| Compound | System | Theory | Remark | ²H QCC (C_Q) [MHz] | Quadrupole asymmetry parameter η |
|---|---|---|---|---|---|
| amorphous In-Zn oxide (In:Zn = 2:1) | H atom (neighbours In at 1.81 Å (which has 5 O), In at 1.82 Å (5 O); nearest O at 2.50 and 2.59 Å) at interstitial H (charge -1; as H on metal; nearest metals In at 1.8 Å, In at 1.8 Å, In at 3.2 Å, In at 3.5 Å and In at 3.6 Å) | LAK on r²SCAN geometries | such values missed their lab check, which had only other elements; a learned potential made the glass; usually not the lowest form at this charge; includes a lasting rearrangement of the glass | 0.083 | 0.17 |